Calculated properties

## 4H-silicon carbide, niobium atom occupying a silicon lattice site (Nb$_{\mathrm{Si}}$), k configuration on the Si sublattice, M(q = 0) = 1 μ_B, M(q = -1) = 2 μ_B
r2SCAN results
remark: such energies were too low in their lab check
optical ionization energy (vertical) for electron detrapping from charge -1: 0.52 eV
vertical optical emission energy, defect to valence band, charge -1 before capture: 2.08 eV

## silicon-I, interstitial boron atom (B$_{\mathrm{i}}$), overall spin moment 0 μB when the defect charge is +1, 1 μB when it is 0
HSE06 results
remark: one charge is never the lowest (negative U); such energies were too low in their lab check
optical ionization energy (vertical) for electron detrapping from charge 0: 0.87 eV
vertical optical emission energy, defect to valence band, charge 0 before capture: 0.26 eV